DFT results

formula	case	theory	remark	energy change on co-adsorbing the two unreacted molecules (negative means bound) [eV]	overall reaction energy (isolated reactants to isolated products) [eV]	reaction energy before product desorption (relative to isolated reactants) [eV]
α-quartz SiO2(0001) slab terminated with 9.7 fluorine atoms per nm²	etch step (*O)2SiF2 + HF(g) + HF(g) → (*O)SiF3 + *OH + HF(g) (HF breaking the Si-O back bond, with a second HF as the proton's relay), in-plane cell area of 1.44 nm²	HSE06-D3(BJ)//r2SCAN+rVV10 with a CCSD(T) cluster correction	not checked against measurements	-0.47	0.03	-0.20